DFT results

Task: estimate the DFT (LDA) result for rhombohedral TlHF2 (R-3m).
Answer: Debye temperature from elastic constants 71.96 K